crystal & symmetry & functional & remark & mixing enthalpy with respect to F4̄3m BaSrSi and F4̄3m BaSrGe [meV/atom] \\
\hline
cubic Ba₄Sr₄Si₃Ge & P4̄3m, cubic & TPSSh & doubtful: it includes the strain energy of another functional's geometry & 0.062 \\
tetragonal Ba₂Sr₂SiGe & P4̄m2, tetragonal & hybrid DFT (HSE06) & - & 0.102 \\